La$_{2}$Be$_{2}$GeO$_{7}$ in P-42$_{1}$m; r²SCAN; largest shear thickness coupling k2 0.4 %; largest clamped film e31f 0.23 C/m²; largest harvesting figure 0.54 GPa
silver orthothiophosphate in Pmn2$_{1}$; HSE; electronic permittivity 5.83; refractive index 2.42; birefringence 0.050; reflectance below the gap 0.172; electronic polarisability 25.3 Å³ per formula unit
SrV$_{2}$O$_{2}$F$_{8}$ in C2/m, holes in the valence band; HSE06 + SOC (remark: The holes are so heavy that they may hop rather than move in bands, which the calculation assumes); Seebeck coefficient at 600 K (doping 1e+18 per cm³) 857 μV/K; Seebeck coefficient at 600 K (doping 1e+19 per cm³) 659 μV/K; Seebeck coefficient at 600 K (doping 1e+20 per cm³) 460 μV/K; Seebeck coefficient at 600 K (doping 1e+21 per cm³) 261 μV/K
Mn$_{2}$Sc$_{2}$O$_{7}$ in Fd-3m; HSE; electronic permittivity 6.28; refractive index 2.51; birefringence 0.000; reflectance below the gap 0.185; electronic polarisability 16.8 Å³ per formula unit